Task: estimate the HSE06 result for YIn5O9 (Cm) (remark: doubtful: it includes the strain energy of another functional's geometry).
Answer: mixing energy relative to Y2O3 and In2O3 in the C2/m structure -1.121 meV per atom

Task: estimate the r2SCAN+rVV10 result for Y4In2O9 (Cm) (remark: doubtful: it includes the strain energy of another functional's geometry).
Answer: mixing energy relative to Y2O3 and In2O3 in the C2/m structure 35.37 meV per atom